Calculated properties

HSE06 run on hydrogen at an interfacial interstitial position in the NiSi(100)/Si(111) contact, 1.3×10¹⁴ per cm² (remark: the contact is strongly strained; an idealized interface; the same calculation in r2SCAN failed its lab check) finished: energy of an interstitial in bulk Si relative to the main interface site = 1.44 eV, ΔE (main interface site → interfacial interstitial site) = 0.00 eV, ΔE (substituting for Si in Si atomic layer 2, relative to the main interface site) = 0.04 eV, ΔE (main interface site → interstitial site in bulk NiSi) = 0.56 eV
r2SCAN run on In in place of Ge or Si at the interface of PtSi(110) on Si0.5Ge0.5(111), 1.25×10¹⁴ per cm² (remark: an idealized interface; this method failed its lab check) finished: energy difference ΔE (Ge site in the bulk-like region of Si0.5Ge0.5 minus main interfacial site) = 1.16 eV, energy difference ΔE (Si site in the bulk-like region of Si0.5Ge0.5 minus main interfacial site) = 1.13 eV, E(Si site, 6th atomic layer of Si0.5Ge0.5) − E(main interface site) = 1.08 eV, energy relative to the main interface site (Si site, third atomic layer of Si0.5Ge0.5) = 0.86 eV, impurity energy on the Si sublattice in the first atomic plane of Si0.5Ge0.5, referenced to the principal interfacial site = 0.70 eV, ΔE (main interface site → interfacial interstitial site) = -0.03 eV
HSE06 run on F as an interstitial at the interface of Y3Si5(0001) on Si(111), 1.3×10¹⁴ per cm² (remark: an idealized interface; the same calculation in r2SCAN failed its lab check) finished: energy of an interstitial in bulk Si relative to the main interface site = 3.44 eV, ΔE (main interface site → interfacial interstitial site) = 0.00 eV, ΔE (main interface site → interstitial site in bulk Y3Si5) = 1.10 eV
r2SCAN run on Zr substituting for Ga at the Pt(110)/β-Ga2O3(100) interface, 1.89×10¹⁴ per cm² (remark: a lone dopant may differ; an idealized interface; this method failed its lab check on Si and Ge) finished: ΔE(X_Ga, bulk β-Ga2O3), referenced to the main interface site = 1.64 eV, ΔE of the dopant on an Ga site, atomic layer 6 of β-Ga2O3 (main interface site = 0) = 1.37 eV, layer-resolved substitution energy for Ga in atomic layer 4 of β-phase Ga2O3, with the main interface site as energy zero = 1.23 eV, energy of the dopant on an Ga site in the first atomic layer of beta-Ga2O3, measured from the main interface site = 0.00 eV
HSE06 run on PdSi(001)/Si(111) interface with C substituted for Si, 1.3×10¹⁴ per cm² (remark: another sort of site lies lower; an idealized interface; the same calculation in r2SCAN failed its lab check) finished: energy on the substitutional site in the interior of Si relative to the main interface site = 0.49 eV, energy at the substitutional site in the third Si atomic layer relative to the main interface site = 0.18 eV, ΔE (substituting for Si in Si atomic layer 2, relative to the main interface site) = 0.00 eV, energy on the substitutional site in the first atomic layer of Si relative to the main interface site = 0.10 eV, dopant energy on the Pd lattice site in the second PdSi atomic layer from the interface, relative to the primary interface site = -0.14 eV, energy difference ΔE (Si site in the bulk-like region of PdSi minus main interfacial site) = 2.44 eV
r2SCAN run on Ge_Si at the Al(001)/Si(001) interface, 1.69×10¹⁴ per cm² (remark: the contact is strongly strained; an idealized interface; this method failed its lab check) finished: energy on the substitutional site in the interior of Al relative to the main interface site = 0.71 eV
r2SCAN run on Na as an interstitial at the interface of Ge on Si(001), 1.69×10¹⁴ per cm² finished: energy of an interstitial in bulk Si relative to the main interface site = 0.29 eV, ΔE (main interface site → interfacial interstitial site) = 0.00 eV, energy of an interstitial in bulk Ge relative to the main interface site = 0.08 eV
HSE06 run on C_Ge at the Al(001)/Ge(001) interface, 1.55×10¹⁴ per cm² (remark: another sort of site lies lower; an idealized interface; the same calculation in r2SCAN failed its lab check) finished: energy on the substitutional site in the interior of Ge relative to the main interface site = 1.03 eV, energy at the substitutional site in the third Ge atomic layer relative to the main interface site = 0.86 eV, substitutional site energy on the Ge site at the interface, relative to the main interface site = 0.00 eV, ΔE (main interface site → interfacial interstitial site) = -0.85 eV
r2SCAN run on tin occupying Ge or Si lattice sites at the interface of Si0.75Ge0.25 on (110)-oriented silicon, 1.19×10¹⁴ per cm² (remark: the alloy is an ordered stand-in) finished: energy difference ΔE (Ge site in the bulk-like region of Si0.75Ge0.25 minus main interfacial site) = 0.05 eV, energy difference ΔE (Si site in the bulk-like region of Si0.75Ge0.25 minus main interfacial site) = 0.02 eV
r2SCAN run on C substituting for N at the Pt(311)/GaN(10-10) interface, 2.02×10¹⁴ per cm² (remark: an idealized interface; this method failed its lab check on Si and Ge) finished: energy difference ΔE (N site in the bulk-like region of GaN minus main interfacial site) = 1.60 eV, E(N site, 6th atomic layer of GaN) − E(main interface site) = 1.52 eV, energy relative to the main interface site (N site, third atomic layer of GaN) = 1.15 eV, impurity energy on the N sublattice in the first atomic plane of GaN, referenced to the principal interfacial site = 0.00 eV
HSE06 run on C substituting for N at the Pd(001)/GaN(0001) interface, 1.42×10¹⁴ per cm² (remark: a lone dopant may differ; an idealized interface; the same calculation in r2SCAN failed its lab check on Si and Ge) finished: energy difference ΔE (N site in the bulk-like region of GaN minus main interfacial site) = 1.37 eV, energy on the N site in the fourth atomic layer of GaN relative to the main interface site = 0.85 eV, dopant energy on the N lattice site in the second GaN atomic layer from the interface, relative to the primary interface site = 0.00 eV
r2SCAN run on TiGe2(010)/Ge(001) interface with Sb substituted for Ge, 1.24×10¹⁴ per cm² (remark: the contact is strongly strained; an idealized interface; this method failed its lab check) finished: energy on the substitutional site in the interior of Ge relative to the main interface site = 1.12 eV, relative energy (Ge site in the 7th atomic layer of Ge vs. main interface site) = 0.89 eV, energy at the substitutional site in the third Ge atomic layer relative to the main interface site = 0.41 eV, energy on the substitutional site in the first atomic layer of Ge relative to the main interface site = 0.00 eV, dopant energy on the Ge lattice site in the second TiGe2 atomic layer from the interface, relative to the primary interface site = 0.03 eV, energy difference ΔE (Ge site in the bulk-like region of TiGe2 minus main interfacial site) = 0.38 eV
r2SCAN run on NiSi(212)/Si(001) interface with C substituted for Si, 1.69×10¹⁴ per cm² (remark: another sort of site lies lower; the contact is strongly strained; an idealized interface; this method failed its lab check) finished: energy difference ΔE (Si site in the bulk-like region of NiSi minus main interfacial site) = 2.29 eV, energy difference ΔE (Ni site in the bulk-like region of NiSi minus main interfacial site) = 0.82 eV
r2SCAN run on Ge substituting for Ga at the Au(001)/β-Ga2O3(100) interface, 2.83×10¹⁴ per cm² (remark: a lone dopant may differ; an idealized interface; this method failed its lab check on Si and Ge) finished: ΔE(X_Ga, bulk β-Ga2O3), referenced to the main interface site = 0.65 eV, ΔE of the dopant on an Ga site, atomic layer 6 of β-Ga2O3 (main interface site = 0) = 0.70 eV, layer-resolved substitution energy for Ga in atomic layer 4 of β-phase Ga2O3, with the main interface site as energy zero = 0.24 eV, energy of the dopant on an Ga site in the first atomic layer of beta-Ga2O3, measured from the main interface site = 0.00 eV
r2SCAN run on Pd(001)/GaAs(001) contact with an interfacial H interstitial, 1.56×10¹⁴ per cm² (remark: an idealized interface; this method failed its lab check on Si and Ge) finished: ΔE (main interface site → interstitial site in bulk GaAs) = 2.17 eV, ΔE (main interface site → interfacial interstitial site) = 0.00 eV, energy of an interstitial in bulk Pd relative to the main interface site = 0.18 eV
HSE06 run on Sb in place of Si at the interface of NiSi(100) on Si(111), 1.3×10¹⁴ per cm² (remark: the contact is strongly strained; an idealized interface; the same calculation in r2SCAN failed its lab check) finished: energy on the substitutional site in the interior of Si relative to the main interface site = 0.76 eV, energy at the substitutional site in the third Si atomic layer relative to the main interface site = 0.24 eV, energy on the substitutional site in the first atomic layer of Si relative to the main interface site = 0.00 eV, energy difference ΔE (Si site in the bulk-like region of NiSi minus main interfacial site) = 0.78 eV
r2SCAN run on Ga in place of Si at the interface of CoSi2(111) on Si(111), type A, 1.95×10¹⁴ per cm² (remark: the contact is strongly strained; an idealized interface; this method failed its lab check) finished: energy difference ΔE (Co site in the bulk-like region of CoSi2 minus main interfacial site) = 0.78 eV, energy difference ΔE (Si site in the bulk-like region of CoSi2 minus main interfacial site) = 0.64 eV
r2SCAN run on Ga in place of Si at the interface of SiO2 on Si(001), graded model, 1.69×10¹⁴ per cm² (remark: energies inside the insulator are largely the cost of charging the slab; an idealized interface; this method failed its lab check) finished: energy on the substitutional site in the interior of Si relative to the main interface site = 0.09 eV, energy change on moving the solute from the main interface site to a substitutional site in the 6th Si atomic layer = 0.10 eV, energy at the substitutional site in the third Si atomic layer relative to the main interface site = 0.00 eV, energy on the substitutional site in the first atomic layer of Si relative to the main interface site = 0.51 eV, ΔE (substituting for Si in Si atomic layer 2, relative to the main interface site) = 0.11 eV, ΔE (main interface site → interstitial site in bulk SiO2) = 2.01 eV
r2SCAN run on GaAs/Ge(110) heterojunction with S replacing an interfacial Ge atom, 1.46×10¹⁴ per cm² (remark: another sort of site lies lower) finished: energy on the substitutional site in the interior of Ge relative to the main interface site = 0.49 eV, energy of an interstitial in bulk Ge relative to the main interface site = 0.37 eV, relative energy when replacing Ge in the 4th Ge atomic layer (main interface site taken as zero) = 0.56 eV, ΔE (substituting for Ge in Ge atomic layer 2, relative to the main interface site) = 0.40 eV, energy on the substitutional site in the first atomic layer of Ge relative to the main interface site = 0.00 eV
HSE06 run on N in place of Si at the interface of Ti5Si3(0001) on Si(111), 1.95×10¹⁴ per cm² (remark: another sort of site lies lower; the contact is strongly strained; a lone dopant may differ; an idealized interface; the same calculation in r2SCAN failed its lab check) finished: energy on the substitutional site in the interior of Si relative to the main interface site = 4.18 eV, energy at the substitutional site in the third Si atomic layer relative to the main interface site = 3.41 eV, dopant energy on the Si lattice site in the second Ti5Si3 atomic layer from the interface, relative to the primary interface site = 0.00 eV, ΔE (main interface site → interfacial interstitial site) = -0.98 eV, energy difference ΔE (Si site in the bulk-like region of Ti5Si3 minus main interfacial site) = 4.00 eV
r2SCAN run on substitutional Se on the Ge/Si site at the NiSi0.5Ge0.5(10-1)/Si0.5Ge0.5(111) interface, 1.88×10¹⁴ per cm² (remark: an idealized interface; this method failed its lab check) finished: substitutional site energy on the Si site at the interface, relative to the main interface site = 0.63 eV, energy difference ΔE (Ge site in the bulk-like region of NiSi0.5Ge0.5 minus main interfacial site) = 1.69 eV
r2SCAN run on Ge on (001)-oriented Si0.25Ge0.75 with As occupying Ge or Si lattice sites at the interface, 1.59×10¹⁴ per cm² (remark: the alloy is an ordered stand-in) finished: energy on the substitutional site in the first atomic layer of Ge relative to the main interface site = 0.04 eV, energy on the substitutional site in the interior of Ge relative to the main interface site = 0.05 eV
r2SCAN run on W in place of Ni at the interface of NiSi(010) on Si(001), 1.69×10¹⁴ per cm² (remark: an idealized interface; this method failed its lab check) finished: energy of an interstitial in bulk Si relative to the main interface site = 2.99 eV, dopant energy on the Ni lattice site in the second NiSi atomic layer from the interface, relative to the primary interface site = 0.00 eV, energy relative to the main interface site (Ni site, third atomic layer of NiSi) = 0.43 eV, energy difference ΔE (Ni site in the bulk-like region of NiSi minus main interfacial site) = 0.61 eV
HSE06 run on Sb in place of Si at the interface of SiO2 on Si(001), rough model, 1.69×10¹⁴ per cm² (remark: energies inside the oxide are probably several eV too high; an idealized interface; this method failed its lab check) finished: energy on the substitutional site in the interior of Si relative to the main interface site = 0.05 eV, energy at the substitutional site in the third Si atomic layer relative to the main interface site = 0.00 eV, energy difference ΔE (Si site in the bulk-like region of SiO2 minus main interfacial site) = 5.55 eV
HSE06 run on interstitial Cl at the C54-TiSi2(111)/Si(001) interface, 1.12×10¹⁴ per cm² (remark: another sort of site lies lower; a lone dopant may differ; an idealized interface; the same calculation in r2SCAN failed its lab check) finished: energy of an interstitial in bulk Si relative to the main interface site = 2.84 eV, ΔE (main interface site → interfacial interstitial site) = 0.00 eV, substitutional impurity energy on the Si site in the second atomic layer of C54-TiSi2, relative to the main interface site = -0.16 eV, interstitial impurity energy in bulk C54-TiSi2 relative to the main interface site = 5.17 eV
r2SCAN run on F as an interstitial at the interface of Al0.25Ga0.75As on GaAs(001), 1.56×10¹⁴ per cm² finished: ΔE (main interface site → interstitial site in bulk GaAs) = 0.61 eV, ΔE (main interface site → interfacial interstitial site) = 0.00 eV, ΔE (main interface site → interstitial site in bulk Al0.25Ga0.75As) = 0.03 eV
r2SCAN run on TiGe2(010)/Ge(001) interface with Se substituted for Ge, 1.24×10¹⁴ per cm² (remark: the contact is strongly strained; an idealized interface; this method failed its lab check) finished: energy on the substitutional site in the interior of Ge relative to the main interface site = 2.68 eV, relative energy (Ge site in the 7th atomic layer of Ge vs. main interface site) = 2.52 eV, energy at the substitutional site in the third Ge atomic layer relative to the main interface site = 1.65 eV, energy on the substitutional site in the first atomic layer of Ge relative to the main interface site = 0.47 eV, impurity energy on the Ge sublattice in the first atomic plane of TiGe2, referenced to the principal interfacial site = 0.00 eV, dopant energy on the Ge lattice site in the second TiGe2 atomic layer from the interface, relative to the primary interface site = 0.16 eV
r2SCAN run on Bi_Ge or Bi_Si at the SiO2/Si0.5Ge0.5(001) interface, 1.62×10¹⁴ per cm² (remark: energies inside the insulator are largely the cost of charging the slab; an idealized interface; this method failed its lab check) finished: substitutional site energy on the O site at the interface, relative to the main interface site = 0.06 eV, energy difference ΔE (Si site in the bulk-like region of SiO2 minus main interfacial site) = 5.52 eV, energy difference ΔE (O site in the bulk-like region of SiO2 minus main interfacial site) = 0.49 eV
HSE06 run on Ge_Si at the abrupt SiO2/Si(110) interface, 1.59×10¹⁴ per cm² (remark: energies inside the oxide are probably several eV too high; an idealized interface; this method failed its lab check) finished: energy on the substitutional site in the interior of Si relative to the main interface site = 0.05 eV, ΔE (substituting for Si in Si atomic layer 2, relative to the main interface site) = 0.00 eV, energy difference ΔE (Si site in the bulk-like region of SiO2 minus main interfacial site) = 3.74 eV
r2SCAN run on PdSi(001)/Si(111) interface with P substituted for Si, 1.3×10¹⁴ per cm² (remark: a nearly equal site gives another shift; an idealized interface; this method failed its lab check) finished: energy on the substitutional site in the interior of Si relative to the main interface site = 0.69 eV, energy change on moving the solute from the main interface site to a substitutional site in the 6th Si atomic layer = 0.57 eV, energy at the substitutional site in the third Si atomic layer relative to the main interface site = 0.31 eV, ΔE (substituting for Si in Si atomic layer 2, relative to the main interface site) = 0.10 eV, energy on the substitutional site in the first atomic layer of Si relative to the main interface site = 0.10 eV, impurity energy on the Si sublattice in the first atomic plane of PdSi, referenced to the principal interfacial site = 0.00 eV
r2SCAN run on Pb in place of Ge or Si at the interface of Ge on Si0.25Ge0.75(001), 1.59×10¹⁴ per cm² (remark: the alloy is an ordered stand-in) finished: energy on the substitutional site in the first atomic layer of Ge relative to the main interface site = 0.01 eV, ΔE (substituting for Ge in Ge atomic layer 2, relative to the main interface site) = 0.00 eV, energy on the substitutional site in the interior of Ge relative to the main interface site = 0.01 eV
HSE06 run on interstitial Na at the SiO2/Si(001) interface, rough model, 1.69×10¹⁴ per cm² (remark: energies inside the insulator are largely the cost of charging the slab; an idealized interface; this method failed its lab check) finished: energy of an interstitial in bulk Si relative to the main interface site = 2.35 eV, ΔE (main interface site → interfacial interstitial site) = 0.00 eV